First-principles data

compound  space group  system  theory  result
ordered LiMo3Se1.5S1.5  P-3  -  r2SCAN+rVV10  volume per atom 19 Å³/atom
Ba7LaO48Ta15Tc  P3  -  r²SCAN  calculated band gap 2.4 eV
As2SeSr2Th  P-3m1  neutral vacancy on the Se sublattice, Se-rich regime  r²SCAN  E_f 4.7 eV
alumotantite (aluminium tantalate)  -  -  HSE  calculated Eg (direct) 5.03 eV
Mn2Fe5OF2  P2/m  -  r²SCAN  enthalpy of formation -0.9 eV atom⁻¹
Zr4NiGe  I422  (103) surface, no spin  GGA-PBEsol  surface energy σ 2.0 J/m2
FePd12Pt3  Im-3m  -  r²SCAN  D_calc 13.38 g/cc; E_compound − E_competing phases 24 meV per atom; atomization energy per atom 4.49 eV atom⁻¹; density of states at the Fermi level 1.21 per eV per atom
ReSc2Si2  Immm  -  r²SCAN  magnetic moment 0.0 μB/atom
Ge6O27Pr10  P1  (-111) surface plane  r²SCAN  surface energy σ 1.2 J/m2
HfO10Sn4  Pmma  -  r²SCAN  enthalpy of formation -2.2 eV atom⁻¹
CoFe3Sc2  P63/mmc  (10-12) surface plane  r²SCAN  surface energy σ 2.1 J/m2
ordered ZnSn0.5Ge0.5P2  I-4  -  HSE  calculated band gap 1.9 eV